{"compound": "monoclinic hafnium oxide", "system": "Os replacing Hf (Os_Hf), charge 0, spin 1, about C1 symmetry, nucleus: O with 3 Hf at 2.07 to 2.13 Å, 2.71 Å from the atom with the most spin", "method": "HSE06 hybrid DFT", "smallest-magnitude principal value of the ¹⁷O hyperfine tensor [MHz]": -8.96, "intermediate-magnitude principal value of the ¹⁷O hyperfine tensor [MHz]": -9.10, "¹⁷O A-tensor eigenvalue of largest magnitude [MHz]": -19.9, "A_iso^core(¹⁷O) [MHz]": 2.64}